Task: estimate the RPBE//rev-vdW-DF2 result for the reaction Al(EtCp)I* → AlI* + (EtCp)* on Al-terminated Ni2Al3(10-11) (remark: this method puts whole depositions too far uphill).
Answer: reaction energy for separately adsorbed reactants and products -0.81 eV

Task: estimate the ωB97M-V//r²SCAN+rVV10 result for SiMe3(NHSiMe3) adsorbed on GaN(0001), with NH2 on three in four of the top Ga atoms and NH3 on the rest (coverage 0.95 per nm², intact) (remark: not checked against measurements; the slab has an unscreened polarization field).
Answer: adsorption energy (negative if bound) -0.66 eV

Task: estimate the HSE06+D3(BJ) result for a missing Se atom near the interface between an amorphous Al₂O₃ overlayer and monolayer WSe₂ (1.6 Å deep in single-layer WSe₂ (interface 1), W-coordinated site, CN = 3) (remark: one site in one model; includes a wider rearrangement of the stack; this method missed its lab check).
Answer: Franck–Condon level for the 0 → -1 charge change, measured up from the VBM of monolayer WSe₂ 1.52 eV, E_relax after vertical transition (0 → -1) 0.29 eV, Franck–Condon level for the -1 → 0 charge change, measured up from the VBM of monolayer WSe₂ 0.94 eV, E_relax after vertical transition (-1 → 0) 0.29 eV and mass-weighted distortion ΔQ (0/-1) 3.6 amu^½ Å

Q: What does harmonic transition-state theory on RPBE//rev-vdW-DF2 give for the elementary step CH₃CH₂OH(ad) → CH₃CHOH(ad) + H(ad) on acac-modified Ir(111) (ligand density 3.1 nm⁻²) (1.61 nm² cell, acac: acetylacetonate) (remark: the layer has a lower arrangement that the search missed; the search may have missed a lower arrangement of the layer; the reactant is unbound in this method, so this means little)?
A: The log10 k_fwd (s⁻¹) at 200 °C is 3.6, the log10 k_fwd (s⁻¹) at 300 °C is 5.3 and the log10 k_fwd (s⁻¹) at 400 °C is 6.5.

Q: What does r2SCAN give for a V_O–F complex near the Al₂O₃/GaN(0001) interface (1.1 Å into amorphous Al₂O₃ from interface 2 (N face, (0001̄), of GaN)) (remark: one site in one model; shallow levels aren't counted)?
A: The charge state with the lowest formation energy at every Fermi level in the GaN gap is 1 e.

Task: estimate the optB88-vdW//rev-vdW-DF2 result for the decomposition of N₂H₄* to NH₂NH* + H* over Rh(211) in the presence of coadsorbed cyclopentadienyl (Cp) at 1.7 nm⁻² (slab cell with a surface area of 1.78 nm²) (remark: not checked against measurements; the search may have missed a lower arrangement of the layer).
Answer: reaction energy for separately adsorbed reactants and products -0.48 eV

Q: What does r²SCAN ΔSCF on r²SCAN+rVV10 geometries give for an F atom (in F6W; bonded to W; one of 2 alike) of reacted WF6 (split into F5W (on O and Zn) and F (on Zn)) on wurtzite ZnO(101̄0) bearing 11.9 F per nm² after fluorination (adsorbate coverage of 0.75 per nm²) (remark: its lab check passed, but had no case like this; the surface is metastable, as it has a lower form; other products may be lower; less sure, as electrons probably drifted into a level that the hole pulls down)?
A: The BE(F 1s) relative to E_vac of the surface prior to adsorption (single-line experimental calibration) is 692.09 eV.

Q: What does ωB97M-V/SMD//B3LYP-D4 give for Mo-O bond breaking by acid hydrolysis (H₃O⁺, aqueous) in the MoO₂(OH)-OMoO₂OH cluster model of MoO₃ (hydrolysis reaction, 4 additional explicit waters, etchant concentration 1 mol/L) (remark: this method missed its lab check; the metal has fewer neighbors than in many solids, so may react far more easily than its film; the metal may hold too few waters; ωB97M-V's barriers on metals are below measured ones; forms with a further bridge, which can be much lower, were left out)?
A: The gas-phase ΔEel part of the activation Gibbs energy at 25 °C is -4.8 kJ mol⁻¹, the implicit solvation term in ΔG‡ (25 °C) is -31.5 kJ mol⁻¹, the zero-point energy contribution to the Gibbs free energy of activation at 25 °C is 15.7 kJ mol⁻¹, the thermal enthalpy contribution to the Gibbs free energy of activation at 25 °C is -3.8 kJ mol⁻¹ and the entropic barrier −TΔS‡ at 25 °C is 67.2 kJ mol⁻¹.